Simulation summary

* Sc2IrAu (Fm-3m, #225): PBEsol with the coupling to phonons Sommerfeld coefficient γ 7.72 mJ/(mol K²)
* LiHfSe2 (R-3m): r²SCAN+rVV10 width of the clear window above the lowest plasmon 0.58 eV, width of the hyperbolic range of photon energy 1.03 eV, chroma C* 22, lightness L* 52, redness a* -7, yellowness b* -21
* Li3VS4 (P-43m): r²SCAN, of the electrons alone, at long wavelengths refractive index 1.750, birefringence 0.000
* Tl2Ag2ThTe4 (C2/m, #12): r²SCAN+rVV10 net magnetic moment 0.00 μB per atom
* CsZnSb2 (P21/c): r2SCAN formation energy -0.37 eV per atom
* Li4Pt3AuH4 (P4/mmm, #123): vdW-DF-cx formation energy -0.39 eV per atom
* RhIrO4 (Cmmm, #65): r2SCAN density 9.47 g/cm³, cohesive energy 4.97 eV/atom, states at Fermi level 0.43 per eV per atom
* Cs2Na2TiTe4 (P42/mcm): r²SCAN+rVV10 net magnetic moment 0.00 μB per atom
* zinc blende GeSi (F-43m, #216): r²SCAN+rVV10 static dielectric constant 12.9
* Li3La7(BO3)8 (P1, #1), gap: HSE06, wavelength: 266, thickness: 500: r²SCAN with independent particles and HSE06's gap, where absorption reaches 1 per μm (remark: by direct transitions alone, 0.15 eV above the indirect gap) photon energy at which absorption reaches 1 per μm 6.61 eV
* Ba2LuSbS2 (I4/mmm, #139): r²SCAN+rVV10 volume 30.6 Å³ per atom
* BiMnTe2I (P3m1, #156): r²SCAN+rVV10 net magnetic moment 0.00 μB per atom
* chromous bromide (CrBr2) (P42/mnm, #136): LDA depth of absorption at 30.4 nm by TDDFT 99.8 nm, depth of absorption at 58.4 nm by TDDFT 14.1 nm, reflectance at 30.4 nm by TDDFT 0.23 %, reflectance at 58.4 nm by TDDFT 6.0 %, depth of absorption at 30.4 nm over that at 58.4 nm 7.1
* Sc2Ti2O7 (C2/m, #12): r2SCAN net magnetic moment 0.00 μB per atom
* Na2LiBN2 (I4/mmm, #139): HSE06 net magnetic moment 0.00 μB per atom
* BaB2C5 (C2, #5): r2SCAN theoretical least direct gap 0.36 eV